First-principles data

- double perovskite Ba2ErSbO6, wavelength: 420: HSE06 with independent particles absorption coefficient α at λ = 420 nm from the HSE06 band structure 0 per μm, ion-clamped IPA dielectric constant computed on HSE06 bands 3.62, HSE06 Abbe number 51.5